Computed values

Within DFT-PBEsol, CuGaSe2 in P3m1 (remark: doubtful) is found to have a ⟨vF⟩ of 2.710 10⁵ m/s.